## F3 O4 Sb1 Sn3 (No. 146)
r2SCAN+rVV10 results
remark: doubtful
effective mass of electrons: 1.67 m_e

## Cu2 La1 Se4 Y1 (No. 164)
r2SCAN+D3(BJ) results
effective mass of electrons: 0.71 m_e

## Al1 Nb1 O6 Pb2 (No. 87)
DFT-LDA results
effective mass of electrons: 0.55 m_e

## Hg5 S3 Te2 (No. 119)
MVS results
effective mass of electrons: 0.07 m_e

## ScInWO6 (P-31c)
DFT (PBEsol) results
effective mass of electrons: 1.03 m_e

## Al1 K1 O4 Si1 (No. 82)
r2SCAN meta-GGA results
effective mass of electrons: 0.51 m_e

## Cs2 S1 Sb2 Se1 Te2 (No. 1)
HSE06 hybrid DFT results
effective mass of electrons: 0.69 m_e

## Li1 Sc1 Se2 (No. 164)
WC results
effective mass of electrons: 0.61 m_e